Tl2ZnSnSe4 [I-42m] by HSE06 -> volume 28 Å³ per atom
CsK3Ta3BiO12 [R-3m] by r2SCAN -> density 7.375 g/cm³, mean distance to the nearest neighbour 2.169 Å, lattice constant a 11.52 Å, lattice constant c 7.012 Å, mean distance from K to its 12 nearest neighbours 2.862 Å, mean distance from Cs to its 12 nearest neighbours 2.915 Å